Calculated properties

Pm-3m ZrRu(111) on Pca21 CoAsS(010); r2SCAN+rVV10 (remark: this method failed a lab check: work of separation); interface separation energy: 2.79 J m-2
crystalline Rh on amorphous ZrO2; DFT-r2SCAN (remark: a learned potential made the glass; this method failed its lab check); effective work function of the metal on the dielectric: 4.913 eV
K(110)/BeAl2O4(100) interface; r2SCAN+rVV10; interface distance d_int: 1.41 Å
NbSb2(10-1) on top of Zr2N2S(0001); r2SCAN+rVV10 (remark: this method failed a lab check: work of separation); interface separation energy: 0.44 J m-2